Calculated properties

Calculations on a two-dimensional crystal of RhTaTe$_{4}$ with PBE (remark: doubtful: the result may owe much to the strain of another method's geometry) yield an electronic DOS in a window of about ±0.2 eV centered on the Fermi energy of 0.154 states/eV per atom.